DFT results

| crystal | symmetry | case | functional | remark | result |
|---|---|---|---|---|---|
| ordered In₀.₅Ga₀.₅S | - | nanosheet | GGA-PBE | doubtful | E_vac − E_CBM 4.8 eV |
| SmMn2Ni4Ge4 | I-42m | - | GGA-PBE | - | mean atomic volume 16 Å³ per atom |
| rhombohedral AgTiS₂ | R3m, no. 160 | - | GGA-PBEsol | - | mean atomic volume 17 Å³ per atom |
| TaW7 | P2/m | -0.75% uniaxial strain along [001] | GGA-PBEsol | - | mean atomic volume 16 Å³ per atom |
| cubic Cd₂C | Fm-3m, no. 225 | - | PBEsol+D3 | - | theoretical energy band gap 0.0 eV |
| trigonal HfSi₃C₄ | P3m1, no. 156 | - | SevenNet-0 (machine-learned potential) | doubtful: the cell is unstable against strain in DFT | C44 52.68 GPa |
| orthorhombic ordered Ge₀.₂₅Si₀.₇₅O₂ | Immm, no. 71 | shear strain of +4.5% between the [010] and [001] directions | GGA-PBE | - | average nearest-neighbor distance 1.795 Å; minimum first-shell coordination distance d_min of Si 1.778 Å; maximum distance from Si to its first-shell neighbors 1.900 Å |
| monoclinic selenium monosulfide | C2, no. 5 | C2 ordering, 33% unlike pairs | optB86b-vdW | doubtful: it includes the strain energy of another functional's geometry | formation energy from the elements 0.0 eV per atom |